Calculated properties

- Ga3AsP2 (space group Cc, monoclinic): HSE06@PBE calculated VBM–CBM gap 1.9 eV
- (11-20) NaBiF4 surface (space group R-3m, rhombohedral), 8.0-Å-thick slab: DFT (PBEsol) (remark: doubtful: it includes the strain energy of another functional's geometry) surface formation energy 0.3 J/m2